Relaxed structures from a DFT study of Cd on Ga's site at the Ga core of the 30° Shockley partial in GaAs (F-43m)

They can include metastable forms and reference structures, such as a clean host or a free molecule. Learned potentials proposed many of the starting structures, and made any amorphous part.

The defect in the dipole's cell (As288CdGa287, charge +1), relaxed in r2SCAN:
576
Lattice="21.4436 -19.6645 0.9696 20.3312 19.6645 -0.8532 0 0 16.0337" pbc="T T T"
As 12.495 9.406 -0.363
Ga 28.722 10.223 -0.281
As 17.196 6.129 -0.182
Ga 26.452 6.946 -0.201
As 19.486 9.395 -0.164
As 26.425 9.393 -0.206
Ga 14.829 10.22 -0.235
Ga 21.801 10.209 -0.157
As 14.848 12.679 -0.214
Ga 24.112 13.478 -0.152
As 21.915 2.85 -0.062
Ga 17.262 3.681 -0.114
Ga 24.214 3.673 -0.089
As 24.151 6.123 -0.144
Ga 19.514 6.943 -0.148
As 21.803 12.663 -0.126
Ga 17.177 13.492 -0.137
As 24.138 15.931 -0.08
As 17.235 15.951 -0.052
Ga 19.567 16.772 -0.026
As 12.97 -0.456 0.143
As 19.736 -0.415 0.074
Ga 15.215 0.414 0.056
Ga 22.039 0.399 0.062
Ga 26.861 -2.873 0.243
As 31.487 -3.65 0.333
Ga 12.989 -2.916 0.287
Ga 10.729 -6.3 0.469
Ga 31.577 -6.099 0.474
As 10.758 -3.893 0.475
As 8.393 -7.008 0.598
Ga 6.099 -2.901 0.717
Cd 33.937 -2.914 0.812
As 6.136 -0.428 0.856
Ga 3.897 0.44 0.962
As 41.204 -0.426 1.101
As 34.312 -0.338 1.204
Ga 38.911 0.41 1.159
As 4.218 2.881 1.199
Ga 6.581 3.683 1.265
As 6.637 6.139 1.367
Ga 34.551 3.798 1.459
As 34.54 6.227 1.519
Ga 32.243 0.718 1.589
Ga 8.983 6.924 1.557
Ga 11.329 10.259 1.613
As 11.428 2.809 1.683
As 32.218 3.094 1.665
As 13.69 6.129 1.721
Ga 29.91 6.994 1.684
As 29.895 9.433 1.702
As 9.583 -0.621 1.763
Ga 13.744 3.674 1.798
Ga 27.659 3.699 1.839
As 27.621 6.147 1.799
Ga 16.018 6.944 1.805
As 16 9.397 1.782
As 22.959 9.39 1.843
Ga 18.323 10.213 1.837
Ga 25.266 10.205 1.806
As 25.262 12.654 1.833
As 18.435 2.854 1.914
As 25.38 2.853 1.921
Ga 20.744 3.672 1.926
As 20.679 6.123 1.865
Ga 22.988 6.939 1.857
As 18.338 12.669 1.867
Ga 20.656 13.487 1.889
As 30.167 -0.402 2.044
Ga 25.543 0.403 2.036
As 20.709 15.942 1.967
Ga 23.024 16.772 1.951
As 16.281 -0.415 2.115
As 23.24 -0.42 2.067
Ga 11.767 0.397 2.075
Ga 18.58 0.408 2.074
As 18.729 -16.786 2.197
Ga 21.045 -15.956 2.168
As 21.109 -13.5 2.246
As 21.046 -3.683 2.194
Ga 16.411 -2.866 2.217
Ga 23.358 -2.872 2.199
Ga 23.43 -12.685 2.258
Ga 16.519 -12.646 2.3
As 16.509 -10.202 2.329
As 23.451 -10.228 2.288
Ga 18.82 -9.395 2.287
Ga 25.776 -9.418 2.333
As 25.769 -6.957 2.309
As 18.793 -6.945 2.273
Ga 21.106 -6.135 2.258
As 14.118 -3.702 2.306
As 28.038 -3.675 2.303
Ga 30.377 -2.882 2.317
Ga 14.157 -6.154 2.35
Ga 28.097 -6.143 2.376
Ga 9.556 -3.008 2.406
As 30.45 -10.265 2.482
Ga 11.877 -9.432 2.464
As 11.862 -6.992 2.494
As 32.794 -6.928 2.52
Ga 7.232 -6.199 2.613
As 7.251 -3.756 2.666
Ga 7.491 0.412 2.743
Ga 35.15 -6.155 2.773
As 35.244 -3.721 2.908
Ga 37.544 -2.909 2.962
As 2.827 -0.427 2.971
Ga 0.543 0.419 3.028
As 37.715 -0.426 3.142
Ga 35.466 0.521 3.2
As 7.796 2.824 3.257
As 35.628 2.954 3.46
Ga 10.17 3.583 3.609
As 10.164 6.067 3.594
Ga 33.39 6.999 3.554
As 12.495 9.401 3.645
Ga 31.031 3.815 3.7
As 31.068 6.236 3.69
Ga 12.492 6.928 3.699
Ga 28.733 10.229 3.719
As 14.928 2.852 3.846
As 17.191 6.121 3.826
Ga 26.456 6.955 3.808
As 19.489 9.392 3.842
As 26.431 9.402 3.799
Ga 14.833 10.2 3.783
As 14.856 12.654 3.809
As 21.918 2.852 3.94
As 28.801 2.893 3.863
Ga 17.254 3.669 3.897
Ga 24.214 3.676 3.917
As 24.156 6.126 3.86
Ga 19.51 6.938 3.861
Ga 21.805 10.21 3.851
As 21.817 12.666 3.879
Ga 17.181 13.483 3.877
Ga 24.129 13.487 3.854
As 24.182 15.946 3.924
Ga 28.962 0.454 4.018
As 17.265 15.943 3.977
Ga 19.581 16.771 3.995
As 19.772 -0.42 4.068
As 26.689 -0.424 4.079
Ga 15.059 0.409 4.089
Ga 22.065 0.402 4.052
As 22.184 -16.784 4.165
Ga 24.514 -15.955 4.179
Ga 17.616 -15.929 4.222
As 17.578 -3.689 4.218
As 24.527 -3.689 4.232
Ga 19.88 -2.87 4.188
As 12.734 -0.435 4.198
As 17.65 -13.479 4.293
As 24.584 -13.5 4.266
Ga 19.964 -12.669 4.259
Ga 26.917 -12.691 4.33
As 19.971 -10.216 4.29
Ga 15.352 -9.406 4.347
Ga 22.289 -9.406 4.289
As 15.328 -6.96 4.339
As 22.269 -6.952 4.272
Ga 17.633 -6.139 4.279
Ga 24.591 -6.146 4.298
Ga 12.941 -2.882 4.298
Ga 26.845 -2.881 4.271
As 13.049 -10.234 4.434
As 26.95 -10.23 4.351
As 29.295 -6.945 4.409
As 31.655 -3.614 4.403
Ga 29.285 -9.42 4.459
Ga 10.67 -6.137 4.485
Ga 31.631 -6.102 4.498
As 10.638 -3.659 4.498
As 8.384 -6.99 4.602
Ga 6.17 -2.903 4.718
Ga 34.038 -2.908 4.844
As 6.412 -0.44 4.814
Ga 4.086 0.414 4.933
As 41.135 -0.424 5.114
As 34.28 -0.42 5.174
Ga 38.845 0.422 5.172
As 4.249 2.871 5.197
Ga 6.597 3.674 5.257
As 6.647 6.135 5.364
Ga 34.539 3.799 5.503
As 34.532 6.226 5.551
Ga 8.988 6.924 5.558
Ga 11.332 10.243 5.624
Ga 32.212 0.661 5.656
As 11.387 2.783 5.713
As 32.221 3.048 5.692
As 13.678 6.109 5.734
Ga 29.898 7.008 5.713
As 29.89 9.442 5.71
Ga 13.724 3.647 5.816
As 27.612 6.151 5.81
Ga 16.013 6.923 5.817
As 16.004 9.378 5.793
As 22.96 9.386 5.85
Ga 18.327 10.202 5.844
Ga 25.266 10.199 5.815
As 25.258 12.647 5.846
As 18.441 2.852 5.918
As 25.364 2.855 5.932
Ga 20.748 3.67 5.933
Ga 27.641 3.705 5.872
As 20.682 6.12 5.871
Ga 22.99 6.936 5.864
As 18.347 12.659 5.873
Ga 20.666 13.483 5.892
Ga 23.042 16.779 5.948
Ga 18.597 0.405 6.045
As 20.732 15.939 5.972
As 16.305 -0.422 6.062
As 23.205 -0.425 6.079
As 30.126 -0.418 6.072
Ga 25.495 0.404 6.057
As 18.721 -16.782 6.213
Ga 21.041 -15.953 6.18
As 21.037 -3.687 6.209
Ga 16.41 -2.872 6.209
Ga 23.346 -2.876 6.214
As 21.104 -13.498 6.256
Ga 16.515 -12.652 6.317
Ga 23.425 -12.678 6.268
As 16.504 -10.207 6.346
As 23.451 -10.223 6.297
Ga 18.816 -9.399 6.3
Ga 25.778 -9.415 6.343
As 25.772 -6.956 6.318
As 18.788 -6.949 6.287
Ga 14.161 -6.158 6.344
Ga 21.101 -6.14 6.27
As 14.118 -3.707 6.283
As 28.064 -3.679 6.305
Ga 11.628 0.384 6.273
Ga 11.875 -9.437 6.439
As 11.864 -6.999 6.434
Ga 28.102 -6.146 6.39
Ga 30.409 -2.882 6.356
As 30.452 -10.265 6.49
As 32.793 -6.944 6.547
Ga 7.228 -6.213 6.631
Ga 9.525 -3.007 6.622
As 7.228 -3.774 6.711
Ga 35.134 -6.156 6.763
As 35.173 -3.685 6.879
Ga 37.529 -2.889 6.942
As 2.861 -0.417 6.907
Ga 7.351 0.434 6.943
Ga 0.569 0.421 6.978
As 37.671 -0.419 7.164
As 9.517 -0.615 7.254
Ga 35.382 0.457 7.294
As 7.759 2.851 7.284
As 35.603 2.909 7.481
Ga 10.15 3.601 7.63
As 10.156 6.078 7.605
Ga 33.37 7.019 7.579
Ga 31.042 3.783 7.745
As 31.06 6.217 7.695
Ga 12.491 6.927 7.709
As 12.496 9.399 7.656
Ga 28.721 10.225 7.73
As 17.202 6.118 7.833
Ga 26.448 6.946 7.825
As 26.424 9.393 7.811
Ga 14.832 10.206 7.777
As 14.858 12.669 7.798
As 14.951 2.848 7.853
As 28.793 2.889 7.871
Ga 17.265 3.672 7.902
Ga 24.208 3.673 7.935
As 24.148 6.123 7.872
Ga 19.517 6.936 7.869
As 19.493 9.388 7.851
Ga 21.806 10.204 7.859
As 21.811 12.657 7.889
Ga 17.189 13.483 7.875
Ga 24.118 13.476 7.863
As 24.149 15.929 7.935
Ga 28.917 0.446 8.034
As 21.91 2.849 7.953
As 17.255 15.942 7.956
Ga 19.586 16.775 7.985
As 19.73 -0.417 8.085
As 26.652 -0.427 8.071
Ga 15.218 0.412 8.072
Ga 22.032 0.399 8.069
As 22.194 -16.785 8.164
Ga 24.524 -15.958 8.177
Ga 17.591 -15.949 8.237
As 17.558 -3.684 8.228
As 24.532 -3.694 8.233
Ga 19.861 -2.868 8.196
As 12.972 -0.457 8.16
As 17.64 -13.495 8.306
As 24.588 -13.503 8.265
Ga 19.955 -12.679 8.27
Ga 26.923 -12.701 8.332
As 19.968 -10.225 8.299
Ga 22.286 -9.412 8.298
As 22.269 -6.958 8.28
Ga 17.619 -6.136 8.289
Ga 24.588 -6.149 8.306
Ga 12.988 -2.916 8.303
Ga 26.852 -2.878 8.273
As 13.026 -10.203 8.448
As 26.951 -10.237 8.358
Ga 15.339 -9.401 8.359
As 15.312 -6.953 8.35
As 29.293 -6.949 8.424
As 31.644 -3.611 8.438
Ga 29.285 -9.424 8.469
Ga 10.729 -6.301 8.484
Ga 31.626 -6.098 8.518
As 10.758 -3.893 8.491
As 8.393 -7.007 8.61
Ga 6.107 -2.901 8.732
Ga 34.006 -2.819 8.863
As 6.139 -0.429 8.87
Ga 3.901 0.441 8.973
As 41.201 -0.422 9.096
Ga 38.907 0.414 9.154
As 4.222 2.882 9.214
As 34.144 -0.366 9.263
Ga 6.583 3.683 9.28
As 6.638 6.139 9.384
Ga 34.487 3.763 9.522
As 34.526 6.201 9.552
Ga 8.983 6.922 9.574
Ga 11.331 10.241 9.636
As 11.428 2.806 9.699
As 32.189 3.001 9.71
As 13.691 6.124 9.739
Ga 29.894 7.016 9.71
As 29.888 9.449 9.717
As 9.582 -0.621 9.78
Ga 13.745 3.67 9.816
As 27.614 6.143 9.82
Ga 16.022 6.931 9.818
As 16.009 9.382 9.787
Ga 18.329 10.207 9.85
Ga 25.267 10.205 9.825
As 18.436 2.853 9.934
As 25.372 2.855 9.944
Ga 20.745 3.67 9.947
Ga 27.66 3.691 9.899
As 20.68 6.121 9.884
Ga 22.989 6.937 9.878
As 22.961 9.388 9.862
As 18.346 12.662 9.878
As 25.263 12.654 9.851
Ga 20.664 13.483 9.901
As 30.035 -0.421 10.025
As 20.725 15.939 9.974
Ga 23.035 16.772 9.963
As 16.285 -0.415 10.133
As 23.205 -0.426 10.082
Ga 11.767 0.394 10.093
Ga 18.585 0.407 10.093
Ga 25.494 0.403 10.065
As 18.728 -16.789 10.214
Ga 21.044 -15.958 10.183
As 21.032 -3.69 10.207
Ga 16.41 -2.866 10.235
Ga 23.34 -2.878 10.211
As 21.106 -13.504 10.262
Ga 16.501 -12.66 10.325
Ga 23.428 -12.688 10.275
As 16.501 -10.213 10.348
As 23.448 -10.232 10.304
Ga 18.812 -9.403 10.305
Ga 25.774 -9.423 10.35
As 18.786 -6.953 10.289
As 25.763 -6.965 10.325
Ga 21.098 -6.142 10.274
As 14.117 -3.7 10.323
As 28.043 -3.691 10.313
Ga 14.156 -6.151 10.368
Ga 28.089 -6.15 10.4
Ga 9.557 -3.008 10.423
Ga 30.366 -2.847 10.363
Ga 32.163 0.655 10.396
As 30.45 -10.267 10.502
Ga 11.872 -9.425 10.485
As 11.86 -6.987 10.511
As 32.796 -6.947 10.556
Ga 7.233 -6.199 10.629
As 7.253 -3.756 10.685
Ga 35.141 -6.163 10.76
As 35.195 -3.701 10.82
Ga 7.489 0.412 10.76
Ga 37.552 -2.899 10.939
As 2.829 -0.427 10.979
Ga 0.544 0.419 11.032
As 37.779 -0.439 11.144
Ga 35.5 0.369 11.237
As 7.795 2.823 11.274
As 35.618 2.86 11.464
Ga 10.17 3.581 11.625
As 10.163 6.064 11.611
Ga 33.376 7.009 11.572
Ga 31.077 3.853 11.724
As 31.051 6.267 11.703
Ga 12.492 6.923 11.716
As 12.496 9.394 11.665
Ga 28.73 10.237 11.739
As 17.191 6.122 11.845
Ga 26.456 6.956 11.829
As 26.43 9.404 11.819
Ga 14.836 10.19 11.775
As 14.864 12.639 11.787
As 14.929 2.853 11.865
As 28.839 2.863 11.876
Ga 17.255 3.67 11.916
Ga 24.215 3.674 11.942
As 24.156 6.126 11.881
Ga 19.511 6.939 11.879
As 19.489 9.393 11.861
Ga 21.804 10.211 11.869
As 21.815 12.667 11.898
Ga 17.184 13.478 11.883
Ga 24.128 13.488 11.872
As 24.18 15.947 11.943
Ga 28.907 0.384 12.044
As 21.918 2.851 11.963
As 17.266 15.935 11.959
Ga 19.581 16.767 11.989
As 19.771 -0.419 12.093
As 26.626 -0.429 12.095
Ga 15.062 0.411 12.107
Ga 22.064 0.402 12.082
As 22.186 -16.785 12.178
Ga 17.582 -15.957 12.236
Ga 24.515 -15.956 12.194
As 17.578 -3.688 12.236
As 24.506 -3.701 12.234
Ga 19.879 -2.87 12.207
As 12.737 -0.434 12.216
As 17.641 -13.5 12.308
As 24.585 -13.502 12.281
Ga 19.953 -12.682 12.275
Ga 26.917 -12.691 12.347
As 19.964 -10.227 12.305
Ga 22.281 -9.415 12.304
As 22.259 -6.961 12.287
Ga 24.578 -6.155 12.311
Ga 17.632 -6.138 12.296
Ga 12.942 -2.881 12.316
Ga 26.813 -2.88 12.266
As 26.95 -10.231 12.367
Ga 15.351 -9.402 12.364
As 15.328 -6.957 12.356
As 29.297 -6.944 12.427
As 31.655 -3.591 12.424
As 13.049 -10.226 12.451
Ga 29.285 -9.418 12.478
Ga 10.669 -6.132 12.503
Ga 31.629 -6.079 12.521
As 10.638 -3.656 12.517
As 8.383 -6.984 12.621
Ga 6.168 -2.904 12.738
Ga 34.066 -2.883 12.837
As 6.408 -0.441 12.832
Ga 4.079 0.413 12.95
Ga 32.261 0.635 12.896
As 41.162 -0.431 13.126
Ga 38.882 0.413 13.192
As 4.245 2.868 13.214
As 34.387 -0.448 13.265
Ga 6.594 3.672 13.274
As 6.645 6.132 13.38
Ga 34.516 3.78 13.478
As 34.537 6.214 13.548
Ga 8.986 6.922 13.574
Ga 11.328 10.252 13.638
As 11.386 2.783 13.731
As 32.239 2.973 13.66
Ga 29.894 7.025 13.722
As 29.889 9.456 13.731
Ga 13.724 3.649 13.834
As 13.678 6.111 13.753
As 27.617 6.145 13.825
Ga 16.009 6.934 13.833
As 15.996 9.391 13.806
Ga 25.264 10.202 13.833
As 18.441 2.855 13.939
Ga 27.666 3.691 13.855
As 20.681 6.123 13.891
Ga 22.989 6.938 13.882
As 22.958 9.388 13.87
Ga 18.321 10.209 13.861
As 25.256 12.649 13.865
As 18.338 12.666 13.891
Ga 20.658 13.486 13.909
As 30.247 -0.371 14
As 25.379 2.854 13.952
Ga 20.748 3.672 13.953
As 20.714 15.943 13.985
Ga 23.029 16.779 13.965
As 16.307 -0.42 14.082
As 23.212 -0.423 14.114
Ga 18.598 0.408 14.068
Ga 25.505 0.402 14.092
As 18.725 -16.786 14.22
Ga 21.039 -15.955 14.192
As 21.039 -3.687 14.226
Ga 16.413 -2.87 14.228
Ga 23.349 -2.876 14.228
As 21.104 -13.5 14.271
Ga 16.512 -12.653 14.326
Ga 23.424 -12.681 14.283
As 23.447 -10.226 14.312
Ga 18.817 -9.398 14.316
As 25.764 -6.961 14.329
As 18.789 -6.948 14.304
Ga 21.101 -6.139 14.287
As 14.121 -3.704 14.301
As 28.021 -3.68 14.284
Ga 30.332 -2.828 14.322
Ga 11.626 0.383 14.289
As 16.507 -10.207 14.36
Ga 25.773 -9.419 14.358
Ga 14.162 -6.154 14.361
Ga 28.089 -6.143 14.397
As 30.45 -10.269 14.507
Ga 11.875 -9.429 14.453
As 11.865 -6.992 14.451
As 32.796 -6.941 14.559
Ga 9.523 -3.006 14.642
Ga 7.226 -6.213 14.653
Ga 35.158 -6.178 14.742
As 7.226 -3.774 14.731
As 35.236 -3.761 14.772
Ga 37.533 -2.912 14.928
As 2.859 -0.418 14.929
Ga 0.566 0.417 15.005
Ga 7.345 0.435 14.961
As 37.743 -0.439 15.186
As 9.513 -0.614 15.271
Ga 35.492 0.483 15.263
As 7.757 2.852 15.301
As 35.634 2.934 15.453
Ga 10.148 3.601 15.647
As 10.155 6.079 15.622
Ga 33.381 7.024 15.568
Ga 31.07 3.786 15.655
As 31.074 6.22 15.692
Ga 12.488 6.934 15.725
As 14.95 2.851 15.871
As 28.824 2.892 15.872
Ga 29.031 0.449 15.973
As 26.736 -0.416 16.088
As 22.188 -16.788 16.181
Ga 24.518 -15.962 16.195
Ga 17.61 -15.932 16.244
As 17.564 -3.681 16.246
As 24.54 -3.686 16.25
Ga 19.868 -2.866 16.216
As 17.653 -13.481 16.316
As 24.583 -13.509 16.281
Ga 19.964 -12.67 16.285
Ga 26.916 -12.71 16.349
As 19.975 -10.217 16.314
Ga 22.291 -9.406 16.315
As 22.274 -6.952 16.297
Ga 17.623 -6.133 16.306
Ga 24.594 -6.143 16.321
As 26.939 -10.25 16.373
Ga 15.344 -9.397 16.371
As 29.266 -6.977 16.43
As 15.315 -6.949 16.366
As 13.031 -10.199 16.458
Ga 29.267 -9.441 16.484
